Computed values

| formula | space group | case | functional | remark | result |
|---|---|---|---|---|---|
| AlAg₂(010) slab | P2₁/m, #11 | 7.5 Å thick layer | r²SCAN | - | electron work function 4.20 eV |
| Cu₂CeLiP₂ | P-3m1, #164 | - | GGA-PBEsol | doubtful | DOS near EF (about ±0.2 eV) 1.154 states/eV per atom |